First-principles data

- Pd5Ni (P4/mmm), (110) surface, 7.7 Å film: HSE06 N(E) within ~0.2 eV of EF 0.361 states/eV per atom, DOS spin polarization near EF -26.60 %, largest single-site spin moment (m_max) 1.521 Bohr magnetons
- YbNi₄Au (F4̄3m), neutral vacancy on the Ni sublattice (V_{Ni}), 24-atom supercell: mBEEF (remark: 4f moments left out) N(E) within ~0.4 eV of EF 0.796 states/eV per atom, DOS spin polarization near EF -52.65 %, largest single-site spin moment (m_max) 0.648 Bohr magnetons
- TiAlV2C4 (P-1), neutral C vacancy (next to 2 Al, 1 Ti and 3 V), 32-atom cell: mTASK N(E) within ~0.4 eV of EF 0.301 states/eV per atom
- Fe₂NiB(010) surface (Pnma), slab thickness = 9.8 Å: LDA N(E) within ~0.2 eV of EF 0.832 states/eV per atom, DOS spin polarization near EF -27.89 %, largest single-site spin moment (m_max) 2.696 Bohr magnetons
- Hf₇Zr₃(100) surface (Immm), slab thickness = 9.6 Å: HSEsol N(E) within ~0.2 eV of EF 0.933 states/eV per atom
- Bi₂OS₂ (C2/m): LDA (remark: doubtful: it includes the strain energy of another functional's geometry) E_form -0.78 eV/atom
- SrCa₂WN₄ (Pmn2₁), Ag atom occupying a Sr lattice site (Ag_{Sr}), 1-in-4 replacement: PBEsol net spin magnetization integrated over the cell 1 Bohr magnetons, largest single-site spin moment (m_max) 0.163 Bohr magnetons
- MnFeGa(110) surface (I4mm), slab thickness = 5.5 Å: HSE06 N(E) within ~0.2 eV of EF 0.325 states/eV per atom, DOS spin polarization near EF -11.50 %, largest single-site spin moment (m_max) 3.824 Bohr magnetons